(100)-oriented tetragonal Ni2RhRu surface (#119), 3.6 Å slab by BLYP (remark: doubtful: it includes the strain energy of another functional's geometry) → surface energy per unit area 1.97 J/m^2
triclinic Cd4Hg3SeTe6 (#1), neutral missing Te atom (site 1 of 6), 28-atom simulation cell by DFT (PBEsol) → computed maximum bandgap in the neighbourhood of the Fermi energy 0.413 eV, computed HOMO-LUMO energy gap ΔE_HL 0.413 eV
PdAuCu3 (C2/c), (001) surface, 4.3 Å film by WC (remark: doubtful: it includes the strain energy of another functional's geometry) → surface energy per unit area 1.75 J/m^2
rhombohedral As5Ga7Sb2 (#160) by DFT (PBEsol) → polycrystalline shear modulus in the Voigt-Reuss-Hill approximation 36.50 GPa, E_Hill 91.61 GPa, elastic constant C11 115.0 GPa, elastic constant C12 39.47 GPa, elastic constant C13 31.05 GPa